Simulation summary

- Zr₃O₂ (space group No. 167), (10-11)-oriented surface, 13.8 Å film: LDA electron work function 3.2 eV
- La2PoTe (space group P4/mmm): HSE06 computed E_gap 0.0 eV
- Sc₄PS₄ (space group No. 87): r2SCAN+rVV10 N(E) within ~0.4 eV of EF 0.294 states/eV per atom
- YCu₂Zn (space group No. 62), (100)-oriented surface, 10.2 Å film: HSE06 N(E) within ~0.2 eV of EF 0.326 states/eV per atom
- ScHfAg (space group Pnma), (001) surface, 12.0 Å film: GGA-PBEsol N(E) within ~0.2 eV of EF 1.679 states/eV per atom
- Cr₃Ge (space group No. 223), Ge-site Cd, 1 in 8: HSE06 N(E) within ~0.4 eV of EF 0.543 states/eV per atom
- Pd₅Au₇, (100) surface slab, about 13 Å thick ({10-12} on the underlying hexagonal axes), with Cd for the outermost Au: HSE06 computed E_gap 0.0 eV
- ZrRuRhGa (space group No. 216), (110)-oriented surface, 11.0 Å film: GGA-PBEsol N(E) within ~0.2 eV of EF 0.496 states/eV per atom
- IrRhCoCu (space group No. 156), (11-20)-oriented surface, 4.0 Å film: r²SCAN (remark: doubtful) electron work function 4.5 eV
- CaTi2O4 (space group Cmcm): GFN1-xTB (tight binding) computed E_gap 0.0 eV
- MgY₂Ga₂ (space group No. 127): vdW-DF3-opt2 N(E) within ~0.2 eV of EF 0.724 states/eV per atom
- Cd₈S₃Se₅ (space group No. 156), neutral missing Cd atom (site 5 of 8), 48-atom cell: HSE06 (remark: doubtful: the moment doesn't fit the electron count, so bands are partly filled on this k-mesh) computed widest DOS gap near the Fermi level EF 1.172 eV, computed occupied-unoccupied gap 0.000 eV, cell spin magnetic moment 1 μB, largest local magnetic moment (spin contribution) 0.452 μB
- AgInGa₂ (space group No. 123), neutral antisite Ag on the In sublattice, 32-atom cell, from the pure elements: BLYP (remark: doubtful: it includes the strain energy of another functional's geometry) formation energy E_f -0.4 eV
- Nb₅Fe (space group No. 65), (100)-oriented surface, 9.1 Å film: GGA-PBEsol average distance from each atom to its closest neighbor 2.665 Å, film thickness (nucleus to nucleus) 6.941 Å, shortest interatomic distance d_min 2.567 Å
- half-Heusler ZrRuSb, (110)-oriented surface, 11.1 Å film: r²SCAN surface energy γ 1.5 J m-2
- CoPdSb₂ (space group No. 164), neutral O interstitial, 36-atom cell: HSEsol N(E) within ~0.4 eV of EF 0.396 states/eV per atom
- MgAu₂Ga (space group No. 194), (10-10)-oriented surface, 7.6 Å film: r²SCAN average distance from each atom to its closest neighbor 2.646 Å, film thickness (nucleus to nucleus) 6.065 Å, shortest interatomic distance d_min 2.559 Å
- Mn5Si3-type Y₅Si₃: r2SCAN-L N(E) within ~0.4 eV of EF 0.593 states/eV per atom
- Y2Ni4CuP3 (space group P-4m2), neutral Cu-on-Ni antisite (site 3 of 3), 40-atom cell: r²SCAN N(E) within ~0.4 eV of EF 0.502 states/eV per atom
- PbClBr (space group No. 62), Pb-site Bi, 1 in 8: HSE06 computed widest DOS gap near the Fermi level EF 2.202 eV, computed occupied-unoccupied gap 1.569 eV, cell spin magnetic moment 1 μB, largest local magnetic moment (spin contribution) 0.444 μB
- Ti₅Sn₃ (space group No. 193), Ti-site Mn (15-fold site), 1 in 20: r²SCAN N(E) within ~0.4 eV of EF 0.795 states/eV per atom, spin polarisation near the Fermi level 2.60 %, cell spin magnetic moment 4.147 μB, largest local magnetic moment (spin contribution) 4.094 μB
- Sn₅Ge₂Si₅ (space group No. 6), Sn-site Ga (next to 1 Ge and 3 Sn), 1 in 10: r²SCAN a-axis lattice constant 7.243 Å, unit cell dimension b 4.140 Å, c lattice constant 10.36 Å, average bond length at the dopant site (4 nearest neighbors) 2.543 Å, volume change per atom -2.187 %
- NiCu4Al2 (space group R3m), (11-20) surface, 5.3 Å film: GGA-PBEsol surface energy γ 1.6 J m-2
- trirutile MgBi₂O₆, Bi-site Cr, 1 in 8: GGA-PBEsol substitution energy -2.2 eV